At the DFT-LDA level, IrNiSi2 [Pmn21] shows a mean density of states in a window of roughly ±0.2 eV centred on E_F of 0.165 states/eV per atom.
According to MACE-MPA-0 (machine-learned potential), Hf3AlC2 MAX phase [P63/mmc] has a bulk modulus of 176 GPa.